| Formula | Symmetry | System | Method | Mean α<sub>L</sub> (300–1600 K) from MD with a DFT-corrected interatomic potential [×10⁻⁶ K⁻¹] |
|---|---|---|---|---|
| Ca<sub>4</sub>Mn<sub>2</sub>O<sub>7</sub> (calcium manganese oxide) | Cmce | temperature: 1600 | PET-OMat corrected by r²SCAN, by classical dynamics | 16.2 |